We ran MS-PBEl on an In_Ti center in tetragonal Pd₂Ti (#139) (1-in-9 replacement) and found that its average DOS within approximately ±0.4 eV of the Fermi level is 0.602 states/eV per atom.
When the (110) surface of MnCu3Al4 (P4/mmm) (6.2 Å film) is calculated with HISS, the average DOS within approximately ±0.2 eV of the Fermi level is 0.238 states/eV per atom, the electron spin polarization in an energy window around EF is -26.03 % and the maximum local spin moment is 4.267 μ_B.
When rhombohedral In₂Zn₂O₅ (#160) is calculated with MACE-MPA-0 (machine-learned potential), the GH is 44.62 GPa, the polycrystalline Young's modulus (Hill) is 120.5 GPa, the C11 is 208.3 GPa, the C12 is 138.3 GPa, the C13 is 82.38 GPa and the C33 is 197.7 GPa.
We ran hybrid DFT (HSE06) on the (010) surface of PtAg3 (C2/m) (4.2 Å film) and found that its electron work function is 4.18 eV.
When a neutral Br vacancy (site 1 of 3) in K2CuBr3 (Pnma) (48-atom cell, from the pure elements) is calculated with hybrid DFT (HSE06) (remark: doubtful: it includes the strain energy of another functional's geometry), the E_f is 3.84 eV.
When the (010) surface of PdCo3SiGe3 (Cm) (8.9 Å film) is calculated with hybrid DFT (HSE06), the electron work function is 4.70 eV.
We ran DFT (r2SCAN) on an I_S center in stannite-type SnZnAg₂S₄ (1-in-16 replacement) and found that its substitution energy is 0.98 eV.
We ran hybrid DFT (HSE06) on hexagonal Ga₆Ni₄Ba (#187) and found that its average DOS within approximately ±0.4 eV of the Fermi level is 0.296 states/eV per atom.
We ran r²SCAN+rVV10+SOC on rhombohedral Sn₂Pb₃S₂Se₃ (#160) (remark: doubtful: the gap is so narrow that the bands may be crossed or inverted) and found that its calculated Eg^dir is 0.130 eV.
When a Pb_Cu center in orthorhombic NbCuK₂S₄ (#70) (1-in-4 replacement) is calculated with optB86b-vdW (remark: doubtful: it includes the strain energy of another functional's geometry), the substitution energy is 1.88 eV.
We ran DFT-PBEsol on Zn substituting for Cu in Ba2CuO3 (Immm) (1 in 5) and found that its length of lattice vector a is 3.742 Å, its b lattice parameter is 4.139 Å, its unit-cell parameter c is 12.93 Å, its mean distance between the dopant and its 4 nearest neighbours is 2.037 Å and its ΔV_atom/V_atom is 0.810 %.
We ran TM on orthorhombic BiCa₈SbTe₄Br₂ (#21) and found that its effective mass of electrons is 0.33 m_0.
When orthorhombic CoIr₅NiRu₅ (#44) is calculated with PET-OMat-S (machine-learned potential), the transverse elastic wave velocity in the polycrystal is 3.324 km s⁻¹ and the θD from elastic constants is 458.8 K.
When orthorhombic Cd₄Pd₃ (#71) is calculated with SOGGA, the mean atomic volume is 16.8 Å³ per atom.
We ran DFT (r2SCAN) on a (112̄0)-oriented hexagonal Cu₂Ta surface (#191) (10.5 Å slab) and found that its electron work function is 5.05 eV.
We ran optB88-vdW on a Baᵢ[0] center in tetragonal Al₄Mg₈Ba (#139) (52 atoms per supercell, pure elements as reference) (remark: doubtful: it includes the strain energy of another functional's geometry) and found that its E_f is 3.02 eV.
We ran hybrid DFT (HSE06) on Zr5In3 (Fmmm) and found that its average DOS within approximately ±0.2 eV of the Fermi level is 0.768 states/eV per atom.
We ran hybrid DFT (HSE06) on B substituting for Be in BeZn3Se4 (I-42m) (1 in 4) and found that its calculated largest eigenvalue gap in the neighborhood of the Fermi level is 2.576 eV and its calculated E_LUMO − E_HOMO is 0.000 eV.
We ran DFT (r2SCAN) on tetragonal FeMnLaSi₂ (#119) and found that its net magnetization is 1.23 Bohr magnetons per atom.
We ran HSEsol on an O_N center (site 2 of 3) in hexagonal MoNb₂Zr₃N₆ (#187) (doped with 16.7% oxygen) and found that its average DOS within approximately ±0.4 eV of the Fermi level is 0.263 states/eV per atom.
When a (001)-oriented orthorhombic Mo₆NbTa₅ surface (#71) (6.8 Å slab) is calculated with HSE12s, the electron work function is 4.81 eV.
We ran r²SCAN+D3(BJ) on a two-dimensional crystal of rhombohedral SbAt₃ (#148) (number of layers: 1) and found that its calculated Eg^dir is 2.218 eV.
When V3Al (Pm-3n) is calculated with PBEsol+SOC, the average DOS within approximately ±0.4 eV of the Fermi level is 1.518 states/eV per atom.
We ran hybrid DFT (HSE06) on orthorhombic Ni₃CuRu₂W₂ (#69) and found that its average DOS within approximately ±0.4 eV of the Fermi level is 0.521 states/eV per atom, its GH is 115.2 GPa, its polycrystalline Young's modulus (Hill) is 303.6 GPa, its ΔE_mix vs. P4/mmm WRuNi₂ and P4/mmm WRuCu₂ is 14.55 meV per atom, its isotropic Poisson ratio (VRH) is 0.318 and its polycrystalline longitudinal sound velocity is 5.680 km s⁻¹.
When tetragonal ordered Ge₀.₅Si₀.₅O₂ (#113) is calculated with HSE06@PBE, the calculated E_gap is 5.10 eV.
We ran OFR2 on a Hᵢ[0] center in tetragonal IrRuO₄ (#109) (24 atoms per supercell, pure elements as reference) (remark: doubtful: it includes the strain energy of another functional's geometry) and found that its E_f is 0.12 eV.
When rhombohedral CaB₂NbO₆ (#148) is calculated with optB86b-vdW, the average DOS within approximately ±0.4 eV of the Fermi level is 0.699 states/eV per atom.
We ran DFT (r2SCAN) on a Mg_Zn center (4-fold site) in tetragonal Zn₄Th (#139) (1-in-20 replacement) and found that its substitution energy is 0.47 eV.
We ran WC on a (0001)-oriented hexagonal Mn surface (#194) (9.9 Å slab) and found that its average DOS within approximately ±0.2 eV of the Fermi level is 1.141 states/eV per atom.
When a Se_Te center (site 2 of 3) in monoclinic Sc₅Te₈ (#12) (1-in-16 replacement) is calculated with OFR2 (remark: doubtful: it includes the strain energy of another functional's geometry), the substitution energy is -0.71 eV.
When a V_Sb[0] center (site 1 of 2) in tetragonal CuPd₁₂Sb₃ (#123) (supercell size: 32 atoms) is calculated with DFT (r2SCAN), the average displacement of first-nearest-neighbor atoms away from the defect site is -0.013 Å and the maximum host-atom displacement Δr_max is 0.141 Å.
When the (100) surface of Ca2CdAsBi (Cmc21) (4.5 Å film) is calculated with hybrid DFT (HSE06), the E_vac − E_CBM is 3.34 eV.